Calculated properties

According to r2SCAN ΔSCF on r2SCAN+rVV10 geometries, a Br atom (in Br3Ti; bonded to Ti, and to Ir of the surface; one of 2 alike) of reacted TiBr4 (split into Br3Ti (on Ir and O) and Br (on Ir)) on Ir(111) surface with a 1/4 ML (2×2) oxygen overlayer in fcc hollow sites (coverage 0.98 per nm²) (remark: not checked against measurements; other products may be lower) has a BE(Br 3d5/2) + Φ(adsorbate-free surface) − BE(Br 3d5/2, Br bonded to Ti in TiBr4 gas) of -2.20 eV, a Br 3d5/2 BE shift, initial-state part (adsorbate-free surface WF added, reference: Br bonded to Ti in gas-phase TiBr4) of 0.20 eV and an electronic relaxation part of the work-function-corrected bromine 3d5/2 XPS shift vs. Br attached to Ti in TiBr4 vapour (Φ of the adsorbate-free surface added) of -2.40 eV.